Simulation summary

Within DFT-HSE06, Cd1 Mn1 S1 Se1 (P3m1, #156) (antiferromagnetic order between adjacent (10-11) planes) is found to have a calculated VBM–CBM gap of 2.2 eV.
Within HSE06@PBE, Al2B3N4P (Cm) (at 6 GPa) is found to have a calculated VBM–CBM gap of 0.7 eV.
GaBN2 (P-4m2) was studied in DFT (LDA), where its calculated VBM–CBM gap equals 3.0 eV.
Within DFT-PBEsol, WRuO4 (Cmmm) (+2.4% biaxial strain in the (001) plane) is found to have a calculated VBM–CBM gap of 0.0 eV.
Within DFT-HSE06, S3 Te1 W2 (P3m1, #156) (-3.6% strain applied along the [1-100] axis) is found to have a calculated VBM–CBM gap of 1.1 eV.
Experimentally, unstrained KCl (rocksalt, Fm-3m) has a band gap of 8.4 eV. B2 KCl (in the TlCl lattice) was studied in GW (G₀W₀@PBE), where its calculated VBM–CBM gap equals 7.6 eV.
Within HSE06@PBE, S1 Se3 W2 (P-3m1, #164) is found to have a calculated VBM–CBM gap of 1.1 eV.
Mg1 Se1 Sn1 Te1 (P-6m2, #187) (at 1 GPa) was studied in DFT (LDA), where its calculated VBM–CBM gap equals 0.0 eV.
Within HSE06@PBE, I2 Li4 Se2 Sr1 (P4/mmm, #123) (applied [001]–[100] shear of +3%) is found to have a calculated VBM–CBM gap of 3.1 eV.
Experimentally, AlP (phase not stated) at ambient pressure has a band gap of 2.5 eV (indirect, at low temperature). wurtzite AlP (P6<sub>3</sub>mc, #186) (at 1.5 GPa) was studied in PBE+D3, where its calculated VBM–CBM gap equals 1.9 eV.
When unstrained WO3 (phase not stated) is measured, the band gap is 2.7 eV (indirect, approximate). Within DFT (LDA), ReO3-type WO<sub>3</sub> (+1.6% (110) biaxial strain) is found to have a calculated VBM–CBM gap of 0.5 eV.
Within DFT-r2SCAN, Al1 Sb2 Sc1 (P3m1, #156) is found to have a calculated VBM–CBM gap of 1.2 eV.